Within HSE12s+SOC, the point defect Cu(Au) in hexagonal LaAuSi (P6₃/mmc, no. 194) (dopant: Cu, 25%) is found to have a DOS within ~0.4 eV of E_F of 0.424 states/eV per atom.
Within r²SCAN, Se substituting for O (site 1 of 3) in MnZn2O3 (Cc) (1 in 18) is found to have a total magnetic moment per cell of 0.000 μB and a maximum atom-resolved spin moment of 4.159 μB.